Computed values

Crystal  Case  Method  Remark  (0/-1) charge transition level above the VBM [eV]  (0/-1) charge transition level below the CBM [eV]  (-1/-2) charge transition level above the VBM [eV]  (-1/-2) charge transition level below the CBM [eV]
β-calcium tetraborate  C substitutional on O (C_O), site 4b at 0.23 0.86 0.66  r²SCAN with HSE06 band edges  further charges may be stable  2.99  5.60  5.16  3.43